Simulation summary

Within rev-vdW-DF2, TaSnTiS₆ (R3, rhombohedral) is found to have an average DOS within approximately ±0.2 eV of the Fermi level of 0.207 states/eV per atom.
The (0 0 1) facet of fcc cobalt (d_slab = 12.1 Å) was studied in GGA-PBEsol, where its average DOS within approximately ±0.2 eV of the Fermi level equals 1.134 states/eV per atom, its near-EF spin polarization equals -75.03 % and its largest atomic spin magnetic moment equals 1.881 Bohr magnetons.
Within GGA-PBE, the (112̄0) facet of anti-CdI2-type silver subfluoride (d_slab = 4.6 Å) is found to have an average DOS within approximately ±0.2 eV of the Fermi level of 0.241 states/eV per atom.
Within GGA-PBEsol, the (112̄0) facet of Co₂AsI (P6̄m2, hexagonal) (d_slab = 5.4 Å) is found to have an average DOS within approximately ±0.2 eV of the Fermi level of 0.834 states/eV per atom.
Within GGA-PBEsol, the (112̄0) facet of NbZrHfN₃ (P3m1, trigonal) (d_slab = 9.5 Å) is found to have an average DOS within approximately ±0.2 eV of the Fermi level of 0.430 states/eV per atom.
Within GGA-PBE, a (010)-oriented film of NiPdSi₂ (approximately 11 Å thick, indexed in the ordered unit cell, with Sn on the outermost Si sites) is found to have an average DOS within approximately ±0.2 eV of the Fermi level of 0.420 states/eV per atom.
The (101̄0) facet of NbTiC₂ (R3̄m, rhombohedral) (d_slab = 3.6 Å) was studied in r²SCAN, where its average DOS within approximately ±0.2 eV of the Fermi level equals 0.350 states/eV per atom.
A (0001) film of Cu (about 14 Å thick, with Ag for the outermost Cu) was studied in LDA, where its average DOS within approximately ±0.2 eV of the Fermi level equals 0.282 states/eV per atom.